At the PBE level, body-centered cubic Mo(001) surface (film 6.3 angstroms in thickness) shows a mean NN distance of 2.611 Å, a film thickness measured between the outermost atomic centers of 4.421 Å and a minimum nearest-neighbour distance of 2.611 Å. According to PBEsol, cubic AlCoNiRu(110) surface [F-43m] (film 6.1 angstroms in thickness) has a mean NN distance of 2.434 Å, a film thickness measured between the outermost atomic centers of 4.342 Å and a minimum nearest-neighbour distance of 2.386 Å. According to PBEsol, beta-LiPb(110) surface (film 12.4 angstroms in thickness) has a mean NN distance of 3.028 Å, a film thickness measured between the outermost atomic centers of 10.12 Å and a minimum nearest-neighbour distance of 3.002 Å. According to PBEsol, orthorhombic ordered PdSi0.5Ge0.5(010) surface [Pmc21] (film 18.5 angstroms in thickness) has a mean NN distance of 2.440 Å, a film thickness measured between the outermost atomic centers of 17.19 Å and a minimum nearest-neighbour distance of 2.359 Å.